Computed values

[ωB97X-D3(BJ)] gaseous TaCl5(NH3)⁻, doublet, anion of: amminepentachlorotantalum: zero-point energy = 1.219 eV